At the r2SCAN+rVV10 on rescaled PBEsol geometries level, adsorbed atomic Br on the (100) surface of Cu [Fm-3m] (unreconstructed, with the step along [011], on the vicinal (9 -1 1) surface with terraces 11.4 Å wide, one Br per 7.6 Å of step, with Br at the step, bonded to 2 Cu of the step's edge) (remark: not checked against measurements) shows a ΔE vs. lowest-energy terrace site of -0.03 eV.
At the r2SCAN+rVV10 on rescaled PBEsol geometries level, the Si adatom on the (0001) surface of Ru [P63/mmc, #194] (unreconstructed, B step (close-packed, triangular microfacet) on vicinal (01-19), mean terrace width 10.5 Å, alternating A and B steps, one Si per 8.1 Å of step, Si at the step bonded to 1 Ru of the step foot, 2 Ru of the terrace and 2 Ru of the step edge) (remark: not checked against measurements) shows a ΔE vs. lowest-energy terrace site of -0.74 eV.
According to RPBE on rescaled PBEsol geometries, adsorbed atomic Cl on the (111) surface of Rh [Fm-3m] (unreconstructed, with the B step (close-packed, with a triangular microfacet), on the vicinal (332) surface with terraces 12.3 Å wide, one Cl per 8.0 Å of step, with Cl at the step, bonded to 2 Rh of the step's edge) (remark: not checked against measurements) has a ΔE vs. lowest-energy terrace site of -0.31 eV.